Simulation summary

[r²SCAN] LaMgSi (Pnma): imaginary part of the dielectric constant due to interband transitions at 3 eV = 16, imaginary part of the dielectric constant due to interband transitions at 5 eV = 6.9